Simulation summary

compound, symmetry, theory, formation enthalpy [eV/atom]
trigonal Si₂CGe, #156, PBEsol, 0.33